Calculated properties

tetragonal Si3Ge2Sn [No. 119] / r2SCAN / cell length a: 4.019 angstrom / c lattice constant: 17.17 angstrom
orthorhombic Cu2GeSe3, tellurium at the selenium position (Te_Se) (next to 2 Cu and 2 Ge), 1 in every 15 substituted / HSE06 / DOS within ~0.4 eV of E_F: 0.040 states/eV per atom
Ca3Gd4O9 [R3], Sr substituting for Ca (site 3 of 3), 1 in 6 / PBEsol / total magnetic moment per cell: 56 Bohr magnetons / maximum atom-resolved spin moment: 6.838 Bohr magnetons
tetragonal MnFe3Ni2 [No. 99] / r2SCAN (remark: doubtful: it relaxed to a cell whose proportions differ from the given one's by over 8%) / C44: -338.0 GPa / maximum atom-resolved spin moment: 3.663 Bohr magnetons
monoclinic Sc2In3GaN6 [No. 8], phosphorus at the nitrogen position (P_N) (site 6 of 6), 1 in every 24 substituted / HSE06 (remark: doubtful: it includes the strain energy of another functional's geometry) / substitution energy E_sub: 2.91 eV
PdZn5 [Amm2] / r2SCAN+rVV10 / atomic volume: 13.7 Å3/atom
rhombohedral InCrO3(0001) surface [No. 148], d_slab = 9.4 Å / PBEsol / maximum atom-resolved spin moment: 2.459 Bohr magnetons
orthorhombic Ag14GaGe [No. 38], neutral silver vacancy (V_Ag) (site 3 of 7), 32-atom cell, μ_i = μ_i(pure element) / SevenNet-0 (machine-learned potential) / formation energy E_f: 0.63 eV
hexagonal Ca3STe2 [No. 194], neutral sulfur vacancy (V_S), 36-atom cell, μ_i = μ_i(pure element) / SCAN+rVV10 (remark: doubtful: it includes the strain energy of another functional's geometry) / formation energy E_f: 5.41 eV
monoclinic SrYAuSe3 [No. 11] / GAM / m_e*: 0.27 m_e
HfCuGeSi [P4/nmm], neutral Ge vacancy, 32-atom cell, from the pure elements / BEEF-vdW (remark: doubtful: it includes the strain energy of another functional's geometry) / formation energy E_f: 1.21 eV
hexagonal RbCaCO3F(11-20) surface [No. 187], d_slab = 10.2 Å / HSE12 / VBM depth below vacuum: 7.02 eV
orthorhombic ordered InP0.75Sb0.25 [No. 25], neutral antisite indium on the antimony sublattice (In_Sb), 32-atom cell, μ_i = μ_i(pure element) / HSE06 (remark: doubtful: it includes the strain energy of another functional's geometry) / formation energy E_f: 1.71 eV
monoclinic Sc5SeS5(100) surface [No. 12], d_slab = 16.4 Å / HISS / DOS within ~0.2 eV of E_F: 0.260 states/eV per atom
rhombohedral KTiS2 [No. 160] / LDA (remark: doubtful: it includes the strain energy of another functional's geometry) / formation energy from the elements: -1.51 eV atom⁻¹
SrRh2SiAs [I4mm], (100) surface, 8.2 Å film / r2SCAN+D3(BJ) / DOS within ~0.2 eV of E_F: 0.538 states/eV per atom